Calculated properties

Formula; Symmetry; Theory; Minimum optical phonon frequency ω_min at the Γ point (imaginary modes negative) [cm^-1]
Rh2AgIn; P4/mmm; r2SCAN; 137.2